Crystal	Symmetry	Theory	Result	measured
Br$_6$Fr$_2$Pd	Fm$\bar{3}$m	r2SCAN+rVV10	energy above hull 0.0 meV/atom; density 5.58 g/cm³; formation energy with spin-orbit coupling -1.160 eV/atom	-
InPtZr$_2$	P4/mmm	r²SCAN	interband ε2 (3 eV) 12; interband ε2 (5 eV) 12	-
AlPO4	P63mc	HSE06	computed band gap 7.1 eV	AlPO4 (phase not stated): optical gap = 8.1 eV
Li4RhSbO6	C2	r²SCAN	distance to the next valence band 0.03 eV	-